Simulation summary

Q: What does r2SCAN give for the (010) surface of FeCo<sub>3</sub>Pt [No. 11] (3.6 Å film)?
A: The density of states within about 0.2 eV of the Fermi level is 0.737 states/eV per atom, the spin polarisation near the Fermi level is -54.53 % and the largest spin moment on one atom is 3.257 μB.

Task: estimate the PBEsol result for the (11-20) surface of NiAl<sub>5</sub> [No. 164] (4.2 Å film) (remark: doubtful).
Answer: density of states within about 0.2 eV of the Fermi level 0.516 states/eV per atom

Task: estimate the r²SCAN-L result for Ru<sub>2</sub>Al<sub>3</sub> [No. 139].
Answer: density of states within about 0.2 eV of the Fermi level 0.259 states/eV per atom

Q: What does vdW-DF-cx give for the (010) surface of VPd<sub>5</sub> [No. 65] (22.8 Å film)?
A: The density of states within about 0.2 eV of the Fermi level is 1.001 states/eV per atom, the spin polarisation near the Fermi level is 42.21 % and the largest spin moment on one atom is 0.953 μB.